First-principles data

Formula	Space group	Method	Energy relative to the P2 order with 75% unlike pairs [meV/atom]
Sc2TaNbO8	C2, #5	GGA-PBEsol	39.94